Calculated properties

## triclinic Al5As4InP2 in P1, S atom occupying an As lattice site (SAs) (site 1 of 4), substitution level 1/8
HSE06 hybrid DFT results
computed widest gap near the Fermi level: 2.017 eV
computed gap between filled and empty levels: 0.000 eV

## monoclinic GaInSe3 in C2/m, 2D sheet, thickness of 2 layers
HSE06+D3(BJ) results
remark: doubtful
hole mass (harmonic mean over directions): 0.886 m_e

## orthorhombic Nb2Ru5Ta (100) in Pbam, film thickness 13.5 Å
PET-MAD-S 1.6 (machine-learned potential) results
surface energy: 3.10 J/m²

## Fr2MgF4 in I4/mmm
r2SCAN meta-GGA results
computed band gap: 6.48 eV

## Cs4Pb3GeSb4 in Cm
PET-MAD-S 1.6+D3(BJ) (machine-learned potential) results
transverse speed of sound in a polycrystal: 1.481 km/s
elastic Debye temperature: 142.1 K

## TiW5PtAl in Pmm2
r²SCAN+SOC results
density of states within about 0.4 eV of the Fermi level: 0.796 states/eV per atom

## GeSi2 in P21/m, (010) surface, 7.8 Å film, hydrogen-capped
HISS results
ionization potential: 5.27 eV

## monoclinic ordered HfSe1.5Te0.5 in Pm, 2D sheet, 1 layer thick
HSE06+D3 results
ionization potential: 5.40 eV